DFT results

MgCdTe2 [R3m], (11-20) surface, 9.3 Å film; PET-OMAD-S (machine-learned potential); surface energy: 0.29 J/m2